- tetragonal ordered Hf₁.₅Zr₀.₅Rh [P4/mmm, #123]: PBEsol min. optical phonon freq. at Γ (imag. as negative) 62.09 cm^-1
- CaPd2Sn [Pmmn]: PET-MAD-S 1.6 (machine-learned potential) min. optical phonon freq. at Γ (imag. as negative) 64.89 cm^-1
- tetragonal HfZrMoZn [P4mm, #99]: PBEsol min. optical phonon freq. at Γ (imag. as negative) 99.08 cm^-1
- rhombohedral MgIr₂Zn₆ [R3̄m, #166]: PET-OMat-S (machine-learned potential) min. optical phonon freq. at Γ (imag. as negative) 12.67 cm^-1
- tetragonal Fe₂PdNi [I4/mmm, #139]: PBEsol min. optical phonon freq. at Γ (imag. as negative) 159.2 cm^-1
- hexagonal LaNi₃Si₂ [P6₃/mmc, #194]: SevenNet-l3i5 (machine-learned potential) min. optical phonon freq. at Γ (imag. as negative) 45.97 cm^-1
- Hf5Co4Pd [P4/mmm]: PBEsol min. optical phonon freq. at Γ (imag. as negative) 35.93 cm^-1
- La3AuS6 [P-1]: SevenNet-0 (machine-learned potential) min. optical phonon freq. at Γ (imag. as negative) 37.14 cm^-1
- monoclinic Fe₅O₈ [C2/m, #12]: MACE-MPA-0 (machine-learned potential) min. optical phonon freq. at Γ (imag. as negative) 131.4 cm^-1
- Nb3Ga2C [P4132]: PBEsol min. optical phonon freq. at Γ (imag. as negative) 104.7 cm^-1
- monoclinic Hf₂TaS₄Se₂ [C2/m, #12]: rVV10 min. optical phonon freq. at Γ (imag. as negative) 55.26 cm^-1
- orthorhombic Ta₂Nb₃Ru [Cmmm, #65]: SevenNet-0 (machine-learned potential) min. optical phonon freq. at Γ (imag. as negative) 43.40 cm^-1
- MgRuNiAl [F-43m]: SevenNet-l3i5 (machine-learned potential) min. optical phonon freq. at Γ (imag. as negative) 177.5 cm^-1
- Ta3Cu2Al3 [P3m1]: PBEsol min. optical phonon freq. at Γ (imag. as negative) 89.19 cm^-1
- rhombohedral TiTaZnC [R3m, #160]: PBEsol min. optical phonon freq. at Γ (imag. as negative) 106.1 cm^-1
- trigonal IrRhCoCu [P3m1, #156]: PBEsol min. optical phonon freq. at Γ (imag. as negative) 81.20 cm^-1
- Al4P2AsSb [P3m1]: MACE-MPA-0 (machine-learned potential) min. optical phonon freq. at Γ (imag. as negative) 57.10 cm^-1
- monoclinic BaAgInP₂ [C2/m, #12]: PET-OMat-S (machine-learned potential) min. optical phonon freq. at Γ (imag. as negative) 36.06 cm^-1
- trigonal PtAgBi₂ [P3̄m1, #164]: PET-OMAD-S (machine-learned potential) min. optical phonon freq. at Γ (imag. as negative) 72.26 cm^-1
- SrLaAsS [R3m]: MACE-MPA-0+D3(BJ) (machine-learned potential) min. optical phonon freq. at Γ (imag. as negative) 98.66 cm^-1
- monoclinic FeTi₂Si₂ [C2/m, #12]: PET-OMat-S (machine-learned potential) min. optical phonon freq. at Γ (imag. as negative) 142.2 cm^-1
- monoclinic Ni₃AgSn₃ [Cm, #8]: PBEsol min. optical phonon freq. at Γ (imag. as negative) 77.66 cm^-1
- Ti3RuPd4 [P4/mmm]: PBEsol min. optical phonon freq. at Γ (imag. as negative) 70.88 cm^-1
- orthorhombic CsRbTlSb [Imm2, #44]: r²SCAN min. optical phonon freq. at Γ (imag. as negative) 34.74 cm^-1